Calculated properties

- CoNi3B2 in Fmm2, #42, (110) surface, t_film = 5.4 Å: DFT (PBE) density of states within about 0.2 eV of the Fermi level 0.950 states/eV per atom, spin polarisation near the Fermi level -26.24 %, largest spin moment on one atom 1.003 μB
- Ti3CN2 in P-3m1, #164: DFT (PBEsol) density of states within about 0.2 eV of the Fermi level 0.377 states/eV per atom, shear modulus (Hill average) 204.4 GPa, Young's modulus (Hill average) 495.7 GPa, elastic constant C11 553.4 GPa, elastic constant C12 145.8 GPa, elastic constant C13 164.7 GPa
- Sn3SSe3Te2, sheet: r2SCAN meta-GGA lattice constant a 3.920 Å, lattice constant b 20.26 Å, height between the outermost atoms 3.382 Å
- Hf3S4Se2, isolated sheet: DFT (PBE) ionization energy 5.96 eV